First-principles data

## tetragonal AgLaO(100) (P4/nmm, No. 129), 10.0 Å thick
DFT-LDA results
remark: doubtful: it includes the strain energy of another functional's geometry
surface energy: 0.73 J/m2

## trigonal Al6AgNiPt2(11-20) (P3m1, No. 156), 8.4 Å thick
r2SCAN meta-GGA results
surface energy: 1.44 J/m2

## Ta2VFe (P4/mmm), (110) surface, 6.5 Å film
DFT (PBEsol) results
surface energy: 2.94 J/m2

## BiInSe3 (Pnma), (100) surface, 9.8 Å film
GAM results
remark: doubtful: it includes the strain energy of another functional's geometry
surface energy: 0.10 J/m2

## tetragonal AlCu2BS4(100) (I-4, No. 82), 10.1 Å thick
PET-MAD-S 1.6 (machine-learned potential) results
surface energy: 1.15 J/m2

## cubic Sn2Rh(311) (Fm-3m, No. 225), 11.4 Å thick
DFT (PBEsol) results
surface energy: 1.18 J/m2

## Ag3Cu2Al3 (P3m1), (11-20) surface, 7.1 Å film
PET-MAD-S 1.6 (machine-learned potential) results
surface energy: 1.10 J/m2

## Ga5P4Sb (I-4), (100) surface, 8.8 Å film
r2SCAN meta-GGA results
surface energy: 1.09 J/m2

## tetragonal Ga5Co4Fe(110) (P4/mmm, No. 123), 8.0 Å thick
HSE06 hybrid DFT results
remark: doubtful: it includes the strain energy of another functional's geometry
surface energy: 0.44 J/m2

## hexagonal AlAuNb(11-20) (P-6m2, No. 187), 8.7 Å thick
HSE12s results
remark: doubtful: it includes the strain energy of another functional's geometry
surface energy: 1.75 J/m2

## rhombohedral Ni2PtSi4(11-20) (R-3m, No. 166), 7.3 Å thick
DFT (PBEsol) results
surface energy: 1.76 J/m2

## monoclinic ordered Sc0.75Ga0.25N(010) (C2/m, No. 12), 7.8 Å thick
r2SCAN meta-GGA results
surface energy: 2.76 J/m2

## hexagonal PdScSi(11-20) (P-6m2, No. 187), 4.2 Å thick
r2SCAN+SOC results
surface energy: 1.74 J/m2

## monoclinic GaCd2AgSe4(010) (Cm, No. 8), 8.4 Å thick
r2SCAN meta-GGA results
surface energy: 0.26 J/m2

## tetragonal YB2C2(101) (I4/mcm, No. 140), 12.7 Å thick
optB86b-vdW results
remark: doubtful: it includes the strain energy of another functional's geometry
surface energy: 1.94 J/m2

## Cu5Al4 (I4/mmm), (110) surface, 11.1 Å film
r2SCAN meta-GGA results
surface energy: 1.53 J/m2

## rhombohedral Al3Cu2Ni2(11-20) (R3m, No. 160), 4.0 Å thick
HSE06 hybrid DFT results
remark: doubtful: it includes the strain energy of another functional's geometry
surface energy: 1.45 J/m2

## CdZn2Se3 (Cc), (010) surface, 18.4 Å film
HSE06 hybrid DFT results
surface energy: 0.34 J/m2

## monoclinic PtGeSb(010) (P21/c, No. 14), 12.9 Å thick
SG4 results
remark: doubtful: it includes the strain energy of another functional's geometry
surface energy: 1.22 J/m2

## monoclinic In3Pt2Y2(001) (C2/m, No. 12), 13.6 Å thick
HSE06 hybrid DFT results
remark: doubtful: it includes the strain energy of another functional's geometry
surface energy: 1.09 J/m2

## trigonal GaIn2La3(10-10) (P-3m1, No. 164), 14.1 Å thick
DFT-LDA results
remark: doubtful: it includes the strain energy of another functional's geometry
surface energy: 1.03 J/m2

## monoclinic Pd2Pt8Rh(001) (C2/m, No. 12), 5.9 Å thick
r2SCAN meta-GGA results
surface energy: 1.95 J/m2

## monoclinic Mo2WNb3(010) (Cm, No. 8), 6.4 Å thick
HSE06 hybrid DFT results
remark: doubtful: it includes the strain energy of another functional's geometry
surface energy: 3.41 J/m2

## rhombohedral CoW(11-20) (R-3m, No. 166), 6.7 Å thick
r2SCAN meta-GGA results
surface energy: 2.81 J/m2